Calculated properties

- Ra2SrCl6 (space group P-3m1, #164): r2SCAN+rVV10 net magnetic moment μ 0.0 Bohr magnetons per atom
- Ra2PtGa (space group R3m, #160): r2SCAN net magnetic moment μ 0.1 Bohr magnetons per atom
- yttrium tantalate (YTaO4) (space group Cmc2_1, #36): r2SCAN net magnetic moment μ 0.0 Bohr magnetons per atom
- Rb2AlBiH2 (space group Imm2, #44): r2SCAN net magnetic moment μ 0.0 Bohr magnetons per atom